- ScCrSi (Pnma): r²SCAN+SOC m_orb(Cr) for M ∥ b -0.014 μB, orbital magnetic moment of chromium with spins along c -0.011 μB
- Sc4Pd2AuGa (R-3m): r²SCAN Au quadrupolar coupling constant CQ (absolute value) 2.40 MHz, highest nuclear quadrupole resonance frequency of gold 1.20 MHz
- Mn3AlO6 (P-1): r²SCAN+U computed energy band gap 0.0 eV
- Ba3Hf2O7 (I4/mmm), Al-for-Hf substitution (Al_Hf), under the most favorable growth conditions for the defect: r²SCAN with HSE06 band edges (remark: further charges may be stable) formation energy E_f of the defect with charge 0 for a Fermi level at the top of the valence band 1.48 eV, formation energy E_f of the defect with charge -1 for a Fermi level at the top of the valence band 2.62 eV
- Bi2CuO4 (I4cm): r²SCAN per-axis rms displacement of Bi atoms from equilibrium at 0 K 0.032 angstrom, per-axis rms displacement of Cu atoms from equilibrium at 0 K 0.040 angstrom, per-axis rms displacement of O atoms from equilibrium at 0 K 0.059 angstrom
- BaY4Si5O17 (P21/m), antisite Y on the Ba sublattice (Y_Ba): r²SCAN with HSE06 band edges N_unpaired (q = -1) 2
- Hf3Fe8In (R3m): r²SCAN+SOC magnetic anisotropy constant K -0.58 MJ/m³, E_MAE -0.079 meV per magnetic atom
- Hf3Fe7Co2 (R-3m): r²SCAN+SOC magnetic anisotropy constant K 1.39 MJ/m³, E_MAE 0.16 meV per magnetic atom, anisotropy field Ba 2.9 T
- MnPd3Pt4 (C2/m): r²SCAN+SOC magnetic anisotropy constant K 0.73 MJ/m³, E_MAE 0.54 meV per magnetic atom, spin magnetisation 0.11 T
- AuGa4Se7 (Pmn21): r²SCAN+rVV10 electric field gradient Vzz at Au 34.7 ×10²¹ V/m², electric field gradient asymmetry η at the gold nucleus 0.67, Au quadrupolar coupling constant CQ (absolute value) 459 MHz, highest nuclear quadrupole resonance frequency of gold 246 MHz
- Al2BiP (I-42d): r²SCAN+rVV10 and r²SCAN m_pol (holes) 0.51 mₑ
- K2MnRh2S6 (C2/m): r²SCAN+SOC magnetic anisotropy constant K 0.0057 MJ/m³, E_MAE 0.0084 meV per magnetic atom
- YNiBC (P4/nmm): r²SCAN lowest-energy plasmon 6.10 eV, interband absorption edge 0.45 eV
- TaNi8 (I4/mmm): r²SCAN+SOC orbital magnetic moment of tantalum with spins along c -0.005 μB
- ordered Ge0.25Si0.75 (P-4m2): r²SCAN (remark: signs depend on the cell's orientation) bare electronic contribution to r13 -0.04 pm/V, bare electronic contribution to r51 -0.04 pm/V
- FeAsSe (Pmn21): r²SCAN+SOC magnetic anisotropy constant K 0.29 MJ/m³, E_MAE 0.090 meV per magnetic atom
- Ni2Si(101)/MgB4(100) stack: r²SCAN+rVV10 interface dipole Δ 1.53 eV
- Mg8PtGe2 (C2/m): r²SCAN electric field gradient Vzz at Pt 10.8 ×10²¹ V/m², electric field gradient asymmetry η at the platinum nucleus 1, electric field gradient asymmetry η at the germanium nucleus 0.17
- pyrochlore Y2Ti2O7 (Fd-3m), on the r2SCAN structure: G₀W₀@PBE computed energy band gap 4.6 eV
- FeV2(PO4)3 (P-1): r²SCAN+U shifted to the HSE06 gap direct absorption coefficient at 589 nm 5.5 per μm
- SrGa2O4 (P21/c), Mg-for-Ga substitution (Mg_Ga), 4e site at (0.3, 0.59, 0.89), most favorable growth conditions for the defect: r²SCAN with HSE06 band edges (remark: further charges may be stable) defect formation energy at mid-gap 1.19 eV
- cryolite-type Na3NiF6: r²SCAN+U local magnetic moment on Ni 0.90 μB
- Pnma Li3PO4(101) on Pmc21 AlInN2(010) [wurtzite (10-10)]: r²SCAN+rVV10 work of separation (WoS) 1.33 J/m2, interface dipole Δ -1.23 eV
- La2Mg4PdPt (Amm2): r²SCAN electric field gradient Vzz at Pt 31.0 ×10²¹ V/m², electric field gradient asymmetry η at the platinum nucleus 0.63